{"formula": "(311) Os₅Ta₂GeB₂ surface", "sg": "P4/mbm", "xc": "PBEsol", "γ_surf [J/m²]": 3.04}
{"formula": "Bi₂Pt₅Sb₄", "sg": "P3̄m1", "xc": "r²SCAN+D4", "magnetic moment per atom [μB per atom]": 0.00}
{"formula": "Sr4HfIr2TaO12", "sg": "P-1", "case": "(11-2) surface", "xc": "r2SCAN", "work function Φ [eV]": 4.72}
{"formula": "Ga₅SbAs₄", "sg": "I4̄", "xc": "the study of doping limits (r²SCAN+rVV10, against HSE06's band edges)", "p-type doping limit above the VBM [eV]": -0.83, "upper limit of the Fermi level under n-type doping, measured down from the CBM [eV]": -0.19}
{"formula": "kyawthuite (bismuth antimonate)", "xc": "HSE06", "calculated lowest direct bandgap [eV]": 4.41, "calculated band gap with SOC [eV]": 4.10}
{"formula": "SnOHF", "sg": "P2₁2₁2₁", "xc": "derived from HSE06, and from the study of self-trapping (r²SCAN+rVV10, with the carrier's self-interaction removed), with any spin-orbit correction", "calculated bandgap with any SOC correction, minus the depth of the hole polaron level [eV]": 2.09}
{"formula": "Na₃LiGa₃Ge₃O₁₃H", "sg": "R3c", "xc": "r2SCAN", "bulk modulus B [GPa]": 52}
{"formula": "AlPt₈", "sg": "P3̄1m", "xc": "r2SCAN", "volume [Å³/atom]": 15.1}
{"formula": "Hf3InPbB2N", "sg": "R3m", "xc": "r2SCAN", "remark": "with spin-orbit coupling", "E_hull (compound itself excluded from the hull) [meV atom⁻¹]": 91}
{"formula": "Lu₂NaRbO₄", "sg": "P6₃/mmc", "xc": "HSE06", "calculated lowest direct bandgap [eV]": 5.31, "calculated band gap with SOC [eV]": 5.27}
{"formula": "TiMgK₂O₄", "sg": "Pca2₁", "xc": "r²SCAN+rVV10", "E_form [eV per atom]": -2.74}
{"formula": "(130) Nb₂Hg₂O₇ surface", "sg": "Ima2", "xc": "r2SCAN", "γ_surf [J/m²]": 0.93}
{"formula": "Al₁₃O₉", "sg": "Pmc2₁", "xc": "r²SCAN+rVV10", "magnetic moment per atom [μB per atom]": 0.00}
{"formula": "MoTeO₆", "sg": "Pc", "xc": "r2SCAN", "E_form [eV per atom]": -1.48}
{"formula": "Nb₈LaO₁₄", "sg": "Pbam", "xc": "r2SCAN", "elongation of the Wulff polyhedron": 1.01, "Wulff shape flatness": 1.07, "surface area fraction of the dominant form on the equilibrium crystal shape [%]": 34, "weighted surface energy of the Wulff shape [J/m²]": 1.51, "energy of formation of a 5 nm nanocrystal [eV per atom]": -2.634, "sphericity (Wulff construction)": 0.94}
{"formula": "Ta3O7Br", "sg": "Cmcm", "case": "Zr on Ta's site", "xc": "r²SCAN+rVV10, against HSE06's band edges", "dopant acceptor ionisation energy from the valence-band edge [eV]": 0.68, "deepest defect transition level, from the nearer of the VBM and CBM [eV]": 0.68}